r²SCAN run on tetragonal SnPt4Y2Si3 [P-4m2] finished: real part ε_1 of the complex permittivity for 633 nm light = 3.9, imaginary relative permittivity (2nk) at 633 nm = 16
r²SCAN run on tetragonal AgNi3Ca2Sb4 [P-4m2] finished: spectral position of the reflectivity minimum = 550 nm, R at the reflectance dip = 29 %
r²SCAN run on tetragonal In3Au4Ba2Sb [P-4m2] finished: In 5p electron count per atom (filled states) = 2.4, occupied In 5p band center relative to the Fermi level = -2.78 eV, Sb 5s electron count per atom (filled states) = 1.8, occupied Sb 5s band center relative to the Fermi level = -9.43 eV, Sb 5p electron count per atom (filled states) = 3.8, occupied Sb 5p band center relative to the Fermi level = -3.16 eV
r²SCAN run on monoclinic RuLa2CaC4 [C2/m] finished: K_0 = 89 GPa
HSE run on monoclinic CaCo4Te4O12Cl2 [C2/c] finished: largest unsigned sphere-projected magnetic moment among cobalt sites = 2.60 μB
r²SCAN run on Zr3Pt3In2Al [Amm2] finished: ε″ (interband, 3 eV) = 14, ε″ (interband, 5 eV) = 12
r²SCAN run on orthorhombic Al5GaRu6 [Immm] finished: spectral position of the reflectivity minimum = 540 nm, R at the reflectance dip = 22 %
r2SCAN+rVV10 run on orthorhombic ordered BaTe0.75Se0.25 [Pmmm] finished: average volume of barium atoms by Bader partitioning = 29.6 Å^3, average volume of tellurium atoms by Bader partitioning = 55.2 Å^3, average volume of selenium atoms by Bader partitioning = 47.5 Å^3
r²SCAN run on Al(SO4)(OH) [C2/c] finished: density-of-states mass of conduction electrons = 0.49 m₀, effective density of states in the conduction band at 300 K = 8.7e+18 cm⁻³, ΔE to next CB = 1.53 eV, hole mass = 2.8 m₀, density of states effective mass of holes = 6.1 m₀, valence-band effective DOS at 300 K = 3.7e+20 cm⁻³
r²SCAN run on cubic hafnium vanadate [Pa-3] finished: density-of-states mass of conduction electrons = 2.1 m₀, effective density of states in the conduction band at 300 K = 7.7e+19 cm⁻³, ΔE to next CB = 0.00 eV, hole mass = 6.6 m₀, density of states effective mass of holes = 14 m₀, valence-band effective DOS at 300 K = 1.3e+21 cm⁻³
r²SCAN run on hexagonal Mn2Hf [P6_3/mmc] finished: average volume of hafnium atoms by Bader partitioning = 15.8 Å^3, average volume of manganese atoms by Bader partitioning = 15.9 Å^3
r2SCAN+rVV10 run on monoclinic CrSb2Se4 [C2/m] finished: average volume of chromium atoms by Bader partitioning = 12.1 Å^3, average volume of antimony atoms by Bader partitioning = 24.0 Å^3, average volume of selenium atoms by Bader partitioning = 29.6 Å^3
r²SCAN run on Ba3LaAl2O8 [P2/c] finished: cell volume per atom = 17 Å3/atom
r2SCAN+U run on orthorhombic TiKF4 [Pnma] finished: density-of-states mass of conduction electrons = 33 m₀, effective density of states in the conduction band at 300 K = 4.7e+21 cm⁻³, energy of the next same-spin conduction band above the lowest conduction band = 0.00 eV, hole mass = 28 m₀, density of states effective mass of holes = 29 m₀, valence-band effective DOS at 300 K = 4e+21 cm⁻³
r²SCAN run on tetragonal Cu3Pt4Si [I4/mmm] finished: average volume of platinum atoms by Bader partitioning = 17.1 Å^3, average volume of copper atoms by Bader partitioning = 10.0 Å^3, average volume of silicon atoms by Bader partitioning = 9.0 Å^3
r2SCAN+rVV10 run on monoclinic VNiSe4 [Cm] finished: G-modulus = 18.3 GPa, Young's modulus = 47.8 GPa, Poisson's ratio σ = 0.31, ρ_calc = 5.95 g/cc, hydrostatic bulk modulus = 36.9 GPa, elastic anisotropy index Aᵁ = 2.9